Crystal, Symmetry, System, Theory, Remark, Result
HfSi2 (hafnium disilicide), Fddd, constrained to the VSi2 lattice, PBEsol, -, DOS near E_F (about ±0.2 eV) 0.265 states/eV per atom
NiAl7, C2/m, ε_biax = -1.5% in the (001) plane, PBEsol, "doubtful: the k-mesh, or the interpolation on it, may be too coarse", DOS near E_F (about ±0.2 eV) 0.399 states/eV per atom
La2Sb, I4/mmm, +0.8% biaxial strain in the (001) plane, r²SCAN, -, DOS near E_F (about ±0.2 eV) 1.212 states/eV per atom
δ′-dititanium nitride, -, ε_biax = +1.5% in the (001) plane, AM05, -, DOS near E_F (about ±0.2 eV) 0.458 states/eV per atom; strain energy 8.464 meV atom⁻¹; avg. in-plane stress (+ = tension) 6.580 GPa